Calculated properties

LDA gives rock-salt columbium carbide(001) surface [Fm-3m] (8.9 Å film) a surface energy of 1.83 J/m². Experiment gives NbC (Fm-3m) a mean surface energy of 2.35 J/m².
vdW-DF predicts that trigonal MgZn3O4(11-20) surface [P3m1] (8.1 Å film) (remark: doubtful: it includes the strain energy of another functional's geometry) has a surface energy of 1.35 J/m².
LDA gives the (100) surface of TaNbP2 [Imm2] (8.3 Å film) (remark: doubtful: it includes the strain energy of another functional's geometry) a surface energy of 3.16 J/m².
PET-MAD-S 1.6 (machine-learned potential) predicts that ε-iron monosilicide(001) surface (11.1 Å film) has a surface energy of 2.68 J/m².
PET-OMat-S (machine-learned potential) gives tetragonal Ta2VC3(110) surface [I4/mmm] (6.5 Å film) a surface energy of 1.21 J/m².
PBE predicts that rhombohedral GaInPSb(11-20) surface [R3m] (8.5 Å film) (remark: doubtful: it includes the strain energy of another functional's geometry) has a surface energy of 0.46 J/m².
PBE gives the (10-10) surface of TiCoSi [P-62m] (10.4 Å film) a surface energy of 2.80 J/m².
LDA gives orthorhombic SnGeO4(100) surface [Cmmm] (12.9 Å film) (remark: doubtful: it includes the strain energy of another functional's geometry) a surface energy of 1.48 J/m².
PBEsol gives tetragonal Ti2AuCu(110) surface [P4mm] (6.8 Å film) a surface energy of 1.90 J/m².
LDA predicts that the (100) surface of InAl2SbAs2 [Imm2] (8.4 Å film) has a surface energy of 0.70 J/m².
PBE predicts that a (110)-oriented surface of cubic Li (elemental lithium) [Im-3m] (7.3 Å film) has a surface energy of 0.48 J/m².
PBE+D3(BJ) predicts that rhombohedral Sn4As3(10-11) surface [R-3m] (10.6 Å film) has a surface energy of 0.72 J/m².
PBEsol predicts that the (001) surface of α-TeO2 [P41212] (5.6 Å film) has a surface energy of 0.97 J/m².
PBE predicts that tetragonal ScInN2(110) surface [P4/mmm] (4.5 Å film) (remark: doubtful: it includes the strain energy of another functional's geometry) has a surface energy of 0.79 J/m².
PET-MAD-S 1.6 (machine-learned potential) gives orthorhombic Ti2SeS(100) surface [Imm2] (8.2 Å film) a surface energy of 1.40 J/m².
PBE predicts that wurtzite gallium mononitride(10-10) surface [P63mc] (8.4 Å film) has a surface energy of 1.53 J/m².
EAM (force field) gives the (010) surface of CoNi2Al2 [Imm2] (3.5 Å film) a surface energy of 2.48 J/m².
r²SCAN gives tetragonal CeAsS(100) surface [P4/nmm] (5.9 Å film) (remark: doubtful: it includes the strain energy of another functional's geometry) a surface energy of 1.12 J/m².
LDA gives a (001)-oriented surface of cubic Fe (elemental iron) [Fm-3m] (13.6 Å film) (remark: doubtful) a surface energy of 4.17 J/m². In the lab, Fe (phase not stated) shows a mean surface energy of 1.95 J/m² (crystal-vapour).
r2SCAN+rVV10 predicts that monoclinic Ta2W2Mo(010) surface [Cm] (9.0 Å film) (remark: doubtful: it includes the strain energy of another functional's geometry) has a surface energy of 3.40 J/m².
optB86b-vdW gives the (001) surface of pyrite-type PtBi2 [Pa-3] (13.4 Å film) (remark: doubtful: it includes the strain energy of another functional's geometry) a surface energy of 0.78 J/m².
SevenNet-l3i5 (machine-learned potential) predicts that orthorhombic Hf4CN(100) surface [Cmmm] (15.2 Å film) has a surface energy of 1.48 J/m².
PET-MAD-S 1.6+D3(BJ) (machine-learned potential) predicts that rhombohedral GaInN2(10-10) surface [R-3m] (4.5 Å film) has a surface energy of 1.96 J/m².
PBE gives the (100) surface of Mg3Zn2HgO6 [C2] (14.7 Å film) (remark: doubtful: it includes the strain energy of another functional's geometry) a surface energy of 1.10 J/m².